Simulation summary

| compound | symmetry | case | functional | result | lab value |
|---|---|---|---|---|---|
| HfPdCu | I4mm | - | HSE06 hybrid DFT | elastic stiffness c13 103.9 GPa; elastic stiffness c33 293.8 GPa; elastic stiffness c44 66.10 GPa; polycrystalline Poisson's ratio ν (Hill average) 0.312; polycrystalline longitudinal sound velocity 4.510 km/s; shear sound speed (polycrystalline) 2.359 km/s | - |
| Sr3Fe2O4Br2 | I4/mmm | - | GGA-PBEsol | elastic stiffness c13 18.56 GPa; elastic stiffness c33 20.73 GPa; elastic stiffness c44 22.44 GPa; largest local spin magnetic moment μ_spin 2.813 μB; polycrystalline Poisson's ratio ν (Hill average) 0.179; polycrystalline longitudinal sound velocity 3.834 km/s | - |
| Ta2Sn | I4/mmm | - | HSE06 hybrid DFT | elastic stiffness c13 114.5 GPa; elastic stiffness c33 335.6 GPa; elastic stiffness c44 104.0 GPa; polycrystalline Poisson's ratio ν (Hill average) 0.273; polycrystalline longitudinal sound velocity 4.691 km/s; shear sound speed (polycrystalline) 2.620 km/s | - |
| Sc2GaAlN4 | I-4 | - | GGA-PBEsol | elastic stiffness c13 149.7 GPa; elastic stiffness c33 187.1 GPa; elastic stiffness c44 98.59 GPa; polycrystalline Poisson's ratio ν (Hill average) 0.349; polycrystalline longitudinal sound velocity 7.738 km/s; shear sound speed (polycrystalline) 3.729 km/s | - |
| MoNi4 | R-3m | on the lattice of MoPd4 | GGA-PBEsol | elastic stiffness c13 -12.60 GPa; elastic stiffness c33 66.92 GPa; elastic stiffness c44 32.25 GPa; largest local spin magnetic moment μ_spin 0.707 μB; polycrystalline Poisson's ratio ν (Hill average) 0.257; polycrystalline longitudinal sound velocity 2.687 km/s | - |
| Cr2FeGaN | P4/mmm | - | DFT-LDA | elastic stiffness c13 150.0 GPa; elastic stiffness c33 501.2 GPa; elastic stiffness c44 120.8 GPa; largest local spin magnetic moment μ_spin 0.950 μB; MAE per atom (> 0 for easy axis) 0.006 meV/atom; K_MCA (> 0 for an easy axis) 0.098 MJ/m³ | - |
| Hg2NI | P63/mmc | - | GGA-PBEsol | elastic stiffness c13 39.85 GPa; elastic stiffness c33 98.23 GPa; elastic stiffness c44 8.14 GPa; polycrystalline Poisson's ratio ν (Hill average) 0.395; polycrystalline longitudinal sound velocity 3.018 km/s; shear sound speed (polycrystalline) 1.257 km/s | - |
| MgSc2Ru | P4/mmm | - | vdW-DF3-opt2 | elastic stiffness c13 52.04 GPa; elastic stiffness c33 65.37 GPa; elastic stiffness c44 48.69 GPa; polycrystalline Poisson's ratio ν (Hill average) 0.276; polycrystalline longitudinal sound velocity 5.155 km/s; shear sound speed (polycrystalline) 2.868 km/s | - |
| CdTe | R-3m | - | r2SCAN+D3(BJ) | elastic stiffness c13 9.97 GPa; elastic stiffness c33 25.28 GPa; elastic stiffness c44 9.05 GPa; polycrystalline Poisson's ratio ν (Hill average) 0.276 | CdTe (F-43m): Poisson's ratio 0.4 |
| CoCuAl | P3m1 | - | GGA-PBEsol | elastic stiffness c13 86.46 GPa; elastic stiffness c33 265.8 GPa; elastic stiffness c44 68.44 GPa; largest local spin magnetic moment μ_spin 1.745 μB; polycrystalline Poisson's ratio ν (Hill average) 0.308; polycrystalline longitudinal sound velocity 5.829 km/s | - |
| BaB2HfO6 | R-3 | - | r2SCAN meta-GGA | elastic stiffness c13 70.01 GPa; elastic stiffness c33 89.82 GPa; elastic stiffness c44 25.22 GPa; polycrystalline Poisson's ratio ν (Hill average) 0.310; polycrystalline longitudinal sound velocity 5.367 km/s; shear sound speed (polycrystalline) 2.817 km/s | - |
| BeNi2Si | P4/mmm | - | HSE06 hybrid DFT | elastic stiffness c13 174.6 GPa; elastic stiffness c33 270.0 GPa; elastic stiffness c44 121.9 GPa; polycrystalline Poisson's ratio ν (Hill average) 0.343 | - |
| CTi2 | P-3m1 | on the lattice of CV2 | r2SCAN meta-GGA | elastic stiffness c13 167.9 GPa; elastic stiffness c33 450.9 GPa; elastic stiffness c44 62.47 GPa; polycrystalline Poisson's ratio ν (Hill average) 0.340; polycrystalline longitudinal sound velocity 8.791 km/s; shear sound speed (polycrystalline) 4.329 km/s | - |
| Mg2SnSe4 | I-42m | - | r2SCAN meta-GGA | elastic stiffness c13 25.59 GPa; elastic stiffness c33 38.67 GPa; elastic stiffness c44 22.07 GPa; polycrystalline Poisson's ratio ν (Hill average) 0.297; polycrystalline longitudinal sound velocity 3.347 km/s; shear sound speed (polycrystalline) 1.800 km/s | - |
| B4P3As | P3m1 | - | GGA-PBEsol | elastic stiffness c13 28.00 GPa; elastic stiffness c33 442.5 GPa; elastic stiffness c44 125.1 GPa; polycrystalline Poisson's ratio ν (Hill average) 0.140; estimated Vickers hardness (empirical correlation) 23.21 GPa; polycrystalline longitudinal sound velocity 10.05 km/s | - |
| Sr2AsBr | R-3m | - | r2SCAN meta-GGA | elastic stiffness c13 17.66 GPa; elastic stiffness c33 43.04 GPa; elastic stiffness c44 17.83 GPa; polycrystalline Poisson's ratio ν (Hill average) 0.239; polycrystalline longitudinal sound velocity 3.680 km/s; shear sound speed (polycrystalline) 2.155 km/s | - |
| U2PdC2 | I4/mmm | - | GGA-PBEsol | elastic stiffness c13 128.4 GPa; elastic stiffness c33 276.6 GPa; elastic stiffness c44 44.89 GPa; polycrystalline Poisson's ratio ν (Hill average) 0.380; polycrystalline longitudinal sound velocity 4.132 km/s; shear sound speed (polycrystalline) 1.819 km/s | - |
| Fe7Ga | I4/mmm | - | r2SCAN meta-GGA | elastic stiffness c13 136.3 GPa; elastic stiffness c33 220.8 GPa; elastic stiffness c44 99.75 GPa; largest local spin magnetic moment μ_spin 2.710 μB; polycrystalline Poisson's ratio ν (Hill average) 0.345; polycrystalline longitudinal sound velocity 5.530 km/s | - |
| ScMnGe | P4/nmm | - | DFT-LDA | elastic stiffness c13 83.59 GPa; elastic stiffness c33 225.1 GPa; elastic stiffness c44 64.33 GPa; largest local spin magnetic moment μ_spin 1.915 μB; MAE per atom (> 0 for easy axis) 0.131 meV/atom; K_MCA (> 0 for an easy axis) 1.361 MJ/m³ | - |
| CsRhS2 | R3m | - | HSE06 hybrid DFT | elastic stiffness c13 36.07 GPa; elastic stiffness c33 110.4 GPa; elastic stiffness c44 29.64 GPa; polycrystalline Poisson's ratio ν (Hill average) 0.267; polycrystalline longitudinal sound velocity 4.648 km/s; shear sound speed (polycrystalline) 2.622 km/s | - |
| LaCr2SiGeC | P4mm | - | r2SCAN meta-GGA | elastic stiffness c13 60.39 GPa; elastic stiffness c33 227.6 GPa; elastic stiffness c44 93.83 GPa; largest local spin magnetic moment μ_spin 1.815 μB; polycrystalline Poisson's ratio ν (Hill average) 0.208; polycrystalline longitudinal sound velocity 6.373 km/s | - |
| Mg2HgCdSe4 | P3m1 | - | r2SCAN meta-GGA | elastic stiffness c13 35.13 GPa; elastic stiffness c33 80.67 GPa; elastic stiffness c44 13.46 GPa; polycrystalline Poisson's ratio ν (Hill average) 0.359; polycrystalline longitudinal sound velocity 3.742 km/s; shear sound speed (polycrystalline) 1.754 km/s | - |
| K2TeI6 | R-3 | - | optB88-vdW | elastic stiffness c13 10.74 GPa; elastic stiffness c33 16.18 GPa; elastic stiffness c44 7.06 GPa; polycrystalline Poisson's ratio ν (Hill average) 0.348 | - |
| SrScS2 | R-3m | keeping the CaScS2 lattice | GGA-PBEsol | elastic stiffness c13 89.39 GPa; elastic stiffness c33 171.5 GPa; elastic stiffness c44 95.51 GPa; polycrystalline Poisson's ratio ν (Hill average) 0.270; polycrystalline longitudinal sound velocity 6.726 km/s; shear sound speed (polycrystalline) 3.777 km/s | - |